Cr-Ir compound CrIr5 in P-62m | PET-OMat-S (machine-learned potential) | volume: 14.0 Å³ per atom
Lu-Ni-Zn compound LuNiZn4 in F-43m | r2SCAN | DOS near EF (about ±0.2 eV): 0.588 states/eV per atom
Cs-Rb-Cu-Sn compound CsRb3Cu2Sn2 in Pm, ε_biax = +1% in the (010) plane, all other strains zero | HSE06 | calculated electronic band gap: 0.00 eV
Fe-Ni-Ga compound FeNi2Ga in P4/mmm, at 5 GPa | r2SCAN (remark: doubtful) | volume: 11.4 Å³ per atom